Computed values

With rev-vdW-DF2, we obtain for Sn2GeSe6 [P-31m, #162] (+2.4% biaxial strain in the (0001) plane) a volume of 25.7 Å³ per atom.

With DFT-PBE, we obtain for ZrSiN2O [Cc, #9] a volume of 15.7 Å³ per atom.